DFT results

With r2SCAN, we obtain for the (100) surface of SrPt2GaAl in I-4m2 (6.3 Å film) a work function of 3.65 eV.